Simulation summary

formula & case & method & remark & result \\
\hline
Ge(100) (2×1) reconstructed surface with every dimer atom capped by one H & reaction Ge-H* + Ru(EtCp)2 → Ge-Ru(EtCp)* + EtCpH (Ru(EtCp)2 = bis(ethylcyclopentadienyl)ruthenium), 1.28 nm² cell & HSE06-D3(BJ)//r²SCAN+rVV10 & not checked against measurements & reaction energy (from the separated reactants to the adsorbed products) 0.55 eV; reaction energy (from the separated reactants to the separated products) 1.80 eV; desorption energy of the gaseous product 1.25 eV \\
amorphous HfO$_2$ surface with an OH density of 6.7 nm⁻² & reaction [C4H7O2]* + Hf(NMe2)4 → NMe2* + [C4H7O2]Hf(NMe2)3* (Hf(NMe2)4 = tetrakis(dimethylamido)hafnium) at a full inhibitor layer of butanoic acid (bound by nPrCOOH + OH* → C4H7O2* + H2O; 5.0 per nm²), less one molecule per cell,, 1.19 nm² cell & HSE06-D3(BJ)//r²SCAN+rVV10 & not checked against measurements; one patch of a glass that a learned potential made & reaction energy (from the separated reactants to the adsorbed products) 2.03 eV \\
hexagonal La$_2$O$_3$(0001) surface with a hydroxyl density of 10.0 OH/nm² & reaction HfCl4 → HfCl3* + Cl* at a full inhibitor layer of butanethiol (bound by BuSH + OH* → C4H9S* + H2O; 5.8 per nm²), 1.20 nm² cell & optB88-vdW//r²SCAN+rVV10 & not checked against measurements; includes a rearrangement of the surface; other bonds change too; the inhibitors move aside, over an unknown barrier; the slab has a lower form; the surface has many forms, and lower ones may exist & reaction energy (from the separated reactants to the adsorbed products) 1.14 eV \\
bare TiN(100) & reaction [C5HF6O2]* + MoO2Cl2 → Cl* + [C5HF6O2]MoO2Cl* at a full inhibitor layer of hexafluoroacetylacetone (enol) (bound by Hhfac → C5HO2F6* + ½ H2; 2.8 per nm²), less one molecule per cell,, 1.78 nm² cell & r²SCAN+rVV10 & not checked against measurements; in the adsorbed product the ligand only bridges to the surface; its electronic state is in doubt; other bonds change too & reaction energy (from the separated reactants to the adsorbed products) -4.30 eV \\
bare Cu(111) & reaction Ru(tmm)(CO)3 → Ru(tmm)(CO)2* + CO* (Ru(tmm)(CO)3 = tricarbonyl(trimethylenemethane)ruthenium) at a full inhibitor layer of butanoic acid (bound by nPrCOOH → C4H7O2* + ½ H2; 6.1 per nm²), less one molecule per cell,, 1.48 nm² cell & optB88-vdW//r²SCAN+rVV10 & not checked against measurements; the inhibitors move aside, over an unknown barrier & reaction energy (from the separated reactants to the adsorbed products) 1.94 eV \\
amorphous Ta$_2$O$_5$ (4.7 OH per nm²) after chemisorption of molybdenocene dihydride (MoCp2H2) as O-MoH(C$_5$H$_5$)$_2$* at O-H* sites with release of H$_2$ & reaction MoH(C5H5)2* + H2 → MoH2(C5H5)2* + H* (with that H on an atom that held the fragment, and then MoC10H12 leaves to the gas), 1.27 nm² cell & HSE06-D3(BJ)//r²SCAN+rVV10 & not checked against measurements; one patch of a glass that a learned potential made; the precursor's own reaction is doubtful; the slab has a lower form & reaction energy (from the separated reactants to the adsorbed products) -0.49 eV; reaction energy (from the separated reactants to the separated products) 1.10 eV; desorption energy of the gaseous product 1.59 eV \\
native oxide of Co metal (wurtzite CoO(0001) model, 5.7 bridging OH groups per nm²) & reaction C4H9O3P* + H* + H2O → BuPO3H2 + OH* at a full inhibitor layer of butylphosphonic acid (bound by BuPO3H2 → PC4H10O3* + H*; 2.8 per nm²), 1.40 nm² cell & HSE06-D3(BJ)//r²SCAN+rVV10 & r2SCAN+rVV10 missed its lab check on layers' densities and losses; other bonds change too & reaction energy (from the separated reactants to the separated products) 2.12 eV \\
hydroxylated wurtzite ZnO(0001), with 5.6 bridging OH per nm² & reaction [C6H6N]* + MoO2Cl2 → Cl* + [C6H6N]MoO2Cl at a full inhibitor layer of aniline (bound by aniline + OH* → C6H6N* + H2O; 4.9 per nm²), 1.44 nm² cell & r²SCAN+rVV10 & not checked against measurements; in the adsorbed product the ligand only bridges to the surface; other bonds change too; the polar slab has an unscreened field & reaction energy (from the separated reactants to the adsorbed products) -0.40 eV \\
Mo (110), bare & reaction AlCl3 → AlCl* + Cl* + Cl*, 1.12 nm² cell & RPBE//r²SCAN+rVV10 & not checked against measurements & reaction energy (from the separated reactants to the adsorbed products) -2.30 eV \\
Ir (111), bare & reaction Ru(EtCp)2 → Ru(EtCp)* + EtCp* (Ru(EtCp)2 = bis(ethylcyclopentadienyl)ruthenium) at a full inhibitor layer of aniline (bound by aniline → aniline*; 1.3 per nm²), less one molecule per cell,, 1.59 nm² cell & r²SCAN+rVV10 & not checked against measurements & reaction energy (from the separated reactants to the adsorbed products) -3.19 eV \\
Ru (0001), bare & reaction Hf(NMe2)4 → C8H23HfN4* + H* (by C-H scission; Hf(NMe2)4 = tetrakis(dimethylamido)hafnium) at a full inhibitor layer of 1,3-diisopropylimidazol-2-ylidene (bound by IiPr → C9H15N2* + ½ H2; 1.9 per nm²), 1.57 nm² cell & optB88-vdW//r²SCAN+rVV10 & not checked against measurements; a product has no bond to the surface, and might desorb & reaction energy (from the separated reactants to the adsorbed products) -0.03 eV \\
amorphous Si$_3$N$_4$ with 4.3 NH$_2$ and 4.3 NH per 100 Å² of surface & reaction Ru(tmm)(CO)3 → Ru(tmm)(CO)2* + CO (Ru(tmm)(CO)3 = tricarbonyl(trimethylenemethane)ruthenium) at a full inhibitor layer of pinacolborane (bound by HBpin + H* → BC6H12O2* + H2; 1.7 per nm²), less one molecule per cell,, 1.16 nm² cell & r²SCAN+rVV10 & not checked against measurements; its edge-sharing tetrahedra may be unusually reactive; one patch of a glass that a learned potential made; the slab has a lower form & reaction energy (from the separated reactants to the adsorbed products) 0.03 eV; reaction energy (from the separated reactants to the separated products) 0.38 eV \\
methylated amorphous SiO$_2$ as a model for SiOCH, with 2.8 Si–CH$_3$ nm⁻² and 1.4 OH nm⁻² & reaction C7H5O2* + H* → C6H6 + CO2* at a full inhibitor layer of benzoic acid (bound by PhCOOH + OH* → C7H5O2* + H2O; 0.7 per nm²), 1.45 nm² cell & optB88-vdW//r²SCAN+rVV10 & r2SCAN+rVV10 missed its lab check on layers' densities and losses; one patch of a glass that a learned potential made; the slab may have a lower form & reaction energy (to the separated products) 2.47 eV \\
amorphous Si2N2O with 1.7 NH2, 3.4 OH and 3.4 NH per nm² & reaction O-[C3H9Si]* + Hf(NMe2)4 → O-Hf(NMe2)3* + [C3H9Si]NMe2 (Hf(NMe2)4 = tetrakis(dimethylamido)hafnium) at a full inhibitor layer of (dimethylamino)trimethylsilane (bound by SiMe3(NMe2) + H* → SiC3H9* + C2H7N; 2.5 per nm²), 1.18 nm² cell & ωB97M-V//r²SCAN+rVV10 & not checked against measurements; its edge-sharing tetrahedra may be unusually reactive; one patch of a glass that a learned potential made; the slab has a lower form & reaction energy (from the separated reactants to the adsorbed products) 0.94 eV; reaction energy (from the separated reactants to the separated products) -0.36 eV \\
amorphous WO3 with 4.1 OH per nm² (a model of tungsten's native oxide), carrying the product of O-H* + Ru(acac)2(CO)2 → O-Ru(acac)(CO)2* + Hacac & reaction Ru(acac)(CO)2* + H2 → RuH(CO)2* + Hacac, 1.46 nm² cell & HSE06-D3(BJ)//r²SCAN+rVV10 & not checked against measurements; one patch of a glass that a learned potential made; the precursor's own reaction is doubtful & reaction energy (from the separated reactants to the adsorbed products) -0.21 eV; reaction energy (from the separated reactants to the separated products) 0.51 eV; desorption energy of the gaseous product 0.73 eV \\
AlN(0001), with NH2 on three in four of the top Al atoms and NH3 on the rest, carrying the product of Ru(PhEt)(Et-chd) → Ru(PhEt)* + Et-chd & reaction Ru(PhEt)* + H2 → RuH(PhEt·H)*, 1.00 nm² cell & optB88-vdW//r²SCAN+rVV10 & not checked against measurements; a structure isn't fully relaxed; the path runs on past a lower product; the polar slab has an unscreened field; the precursor's own reaction is doubtful & reaction energy (from the separated reactants to the adsorbed products) -0.30 eV \\